First-principles data

crystal; system; theory; remark; NQCC C_Q for ¹⁷O [MHz]
a-InGaZnO4 (cooling rate 270 K/ps); O atom (bonded to 2 In and 2 Zn at 2.03 to 2.15 Å), melt-quench model no. 2, without defects; LAK on r2SCAN geometries; "such values missed their lab check; a learned potential made the glass"; 3.94